Computed values

crystal	space group	case	method	remark	result
restructured model of amorphous Si₃N₄ containing NH₂ and NH	-	one impact of a neutral 25 eV Cl atom, perpendicular impact, aimed 1.12 Å laterally from a N atom 4.2 Å beneath the top and 0.41 Å from a Si atom 5.2 Å beneath the top, 0 K slab, at the instant of greatest force on the projectile	r2SCAN+rVV10 on r2SCAN geometries	not checked against measurements; one trajectory, not a mean; a learned potential made the glass	potential energy relative to the slab at rest and the projectile at infinity 10.64 eV
silicon-I	-	(S_Si–B_Si) defect complex, spin magnetic moments of 0 and 1 μB in charge states +1 and 0, respectively	r2SCAN	-	configuration coordinate displacement ΔQ for the +1/0 transition 0.53 amu^½ Å; max. atomic displacement, +1/0 0.03 Å
amorphous In-Ga-Zn oxide (In:Ga:Zn = 3:1:1)	-	O atom (neighbours In at 2.12 Å (which has 4 O), In at 2.13 Å (4 O), In at 2.28 Å (6 O), In at 2.40 Å (6 O); 2.31 Å from the defect) at an O vacancy (charge +2; the missing O was bonded to 2 In and 2 Zn; nearest metals Zn at 2.1 Å, In at 2.2 Å, In at 2.4 Å, Zn at 3.1 Å and In at 3.8 Å), 1 eV broadening, energy scale calibrated to ZnO's measured peak	r2SCAN with half a core hole	not checked against measurements; a learned potential made the glass	oxygen K-edge photoabsorption cross section at peak 1 of 3 1.17 Mb; O K-edge absorption cross section at the 2nd of 3 peaks 0.83 Mb; σ_peak (O K-edge XAS, peak 3 of 3) 0.90 Mb
InAl3P4	P-43m	Hf on In's site, an ordered alloy, with the pure elements as reservoirs	r2SCAN with HSE06 band edges	not checked against measurements	defect formation energy with EF halfway between the VBM and CBM -0.17 eV; favored charge state for the Fermi level at the gap center 1 e
HfO₂ (polar orthorhombic, No. 29) doped with Ca and Ta on 6.25% and 12.5% of the cation sites respectively	-	unstressed, disorder represented by a single Hf₂₆Ta₄Ca₂O₆₄ quasirandom cell	PBEsol	not checked against measurements	mean high-frequency relative permittivity 5.21
H adsorbed on clean GaAs(110), coverage 13.3 nm⁻²	-	in-plane supercell area: 1.35 nm2	r2SCAN+rVV10	a rebuilt layer, which a real surface needn't reach	mean atoms-in-molecules (AIM) charge by Bader partitioning for added H with Ga coordination number 1 -0.37 e; r(H-Ga), average bond length for added H atoms bonded to 1 Ga 1.554 Å
zinc blende AlN co-doped with 16.7% Mg and 16.7% Sn on the cation sites	-	unstressed, disorder represented by a single Al₃₂Mg₈Sn₈N₄₈ quasirandom cell	r2SCAN	not checked against measurements	lattice parameter a 4.514 Å
non-crystalline In-Ga oxide of metal composition In:Ga = 1:2	-	O atom (bonded to 3 Ga; 2.71 Å from the defect) at an O vacancy with two H 3.5 and 4.1 Å away (charge 0; as two H on metals; the missing O was bonded to 1 In and 2 Ga; the metals nearest to the vacant site are Ga at 2.0 Å, In at 2.0 Å, Ga at 2.3 Å, In at 3.0 Å and In at 3.5 Å)	HSE06 on r2SCAN geometries	such values missed their lab check; a learned potential made the glass	nuclear quadrupole coupling constant C_Q of ¹⁷O 5.04 MHz